First-principles data

crystal, system, theory, remark, O-N bond length [Å], highest harmonic LVM wavenumber of the defect in a rigid host [cm^-1], Bader charge q_Bader of that O [e], Bader charge q_Bader of that N [e]
N on O's site in amorphous In-Ga-Zn oxide (In:Ga:Zn = 5:1:3), "charge +1, as N bonded to an O, with O bonded to In at 2.04 Å, Ga at 2.16 Å, Zn at 2.43 Å, and N bonded to Zn at 1.91 Å, Zn at 1.99 Å, In at 2.18 Å", r2SCAN, a learned potential made the glass, 1.534, 744, -0.89, -0.88